Calculated properties

Task: estimate the MACE-MPA-0 (machine-learned potential) result for ZrFeRhGa in F-43m.
Answer: bulk modulus K 162 GPa

Task: estimate the DFT-PBEsol result for ordered Ga0.8Al0.2As in No. 119.
Answer: volume 23 Å3/atom

Q: What does OFR2 give for PtVSSe3 in No. 6?
A: The density of states within about 0.2 eV of the Fermi energy is 0.117 states/eV per atom, the spin polarization around the Fermi energy is 46.57 % and the highest spin magnetic moment among all atomic sites is 1.171 μ_B.

Task: estimate the DFT-HSE06 result for Zn4BeS4Te in No. 160 (-3.6% [11-20] uniaxial strain).
Answer: calculated smallest valence-to-conduction band gap at the same k-point 0.818 eV, E_strain 7.770 meV/atom and applied uniaxial stress (σ > 0 for tension) -3.447 GPa

Task: estimate the DFT-PBEsol result for ordered RhNiAs0.5P0.5 in No. 99.
Answer: wavenumber of the lowest-lying optical phonon at the Brillouin zone centre (negative if imaginary) 102.1 cm⁻¹, phonon-limited basal-plane resistivity at 300 K 13.78 μΩ cm, c-axis resistivity due to electron-phonon scattering at 300 K 18.39 μΩ cm, λ 0.136 and conduction-electron mean free path at 300 K 20.44 nm

Task: estimate the r2SCAN-L result for ZnZr3 in No. 47.
Answer: formation enthalpy -0.1 eV/atom

Q: What does DFT-PBEsol give for CaVSb2 in R3m (remark: doubtful: it relaxed to a cell whose proportions differ from the given one's by over 8%)?
A: The formation enthalpy is -0.3 eV/atom.

Q: What does PBEsol+SOC give for Ga2CuPd3 in No. 123?
A: The density of states within about 0.2 eV of the Fermi energy is 0.371 states/eV per atom.

Q: What does DFT-PBEsol give for SrKCO3F in No. 187?
A: The stiffness matrix element C33 is 107.7 GPa, the stiffness matrix element C44 is 15.86 GPa, the Poisson's ratio (Voigt–Reuss–Hill average) is 0.298, the polycrystalline longitudinal sound velocity is 5.085 km s⁻¹, the polycrystalline transverse sound velocity is 2.725 km s⁻¹ and the Debye temperature ΘD from the average sound velocity is 360.1 K.

Task: estimate the DFT-PBEsol result for Ba3SiS4O in No. 160 (same cell size and shape as Ba3GeS4O).
Answer: calculated energy band gap 2.8 eV

Q: What does r2SCAN+rVV10 give for SnBi2Se2Te2 in R3m (+0.8% biaxial strain in the (0001) plane)?
A: The volume is 31 Å3/atom.

Q: What does DFT-r2SCAN give for Ga2ZnIr3 in No. 123?
A: The density of states within about 0.2 eV of the Fermi energy is 0.172 states/eV per atom, the ħω_p (directional average) is 5.918 eV, the ab-plane unscreened plasma frequency is 6.046 eV, the Drude plasma frequency for light polarized along c is 5.652 eV, the ρ0λ averaged over transport directions is 15.07 10⁻¹⁶ Ω m² and the basal-plane resistivity scaling figure of merit (ρ0λ) is 14.28 10⁻¹⁶ Ω m².

Task: estimate the DFT-HSE06 result for Ga2Ba2O5 in No. 12.
Answer: calculated smallest valence-to-conduction band gap at the same k-point 4.525 eV

Q: What does DFT-PBEsol give for BiAlScLiO6 in No. 146?
A: The polycrystalline transverse sound velocity is 3.510 km s⁻¹ and the Debye temperature ΘD from the average sound velocity is 523.9 K.

Task: estimate the SCAN0 result for Ga2Ge2O7 in No. 12.
Answer: calculated smallest valence-to-conduction band gap at the same k-point 5.685 eV

Q: What does DFT-r2SCAN give for Zn3Cd3SeTe5 in No. 156 (+2% [0001] uniaxial strain)?
A: The wavenumber of the lowest-lying optical phonon at the Brillouin zone centre (negative if imaginary) is 20.99 cm⁻¹.